Simulation summary

r2SCAN+rVV10 run on α-cristobalite SiO2(101) with 4.9 single silanols per nm², band of the torsion of OH bonded to B (one mode per cell) at the reacting site before the step B-O-H* + HfCl4 → B-O-HfCl3* + HCl (earlier: BCl3 binds at O-H and loses Cl as HCl, then H2O replaces the grafted group's Cl with OH, releasing HCl (twice)), 1.6 nm² cell (remark: such values missed their lab check in r2SCAN+rVV10) finished: ω_harm = 501 1/cm
r2SCAN+rVV10 run on Si(100)-(2×1) with the dangling bond of each dimer atom saturated by H, band of the bend of CH bonded to two C (the 6th highest in wavenumber of 9 such; one mode per cell) at the reacting site after the step Si-H* + SiPh(OMe)3 → Si-SiPh(OMe)2* + MeOH, A_cell = 1.2 nm² (remark: the product may have lower forms) finished: ω_harm = 939 1/cm, harmonic wavenumber with deuterium substituted for hydrogen = 767 1/cm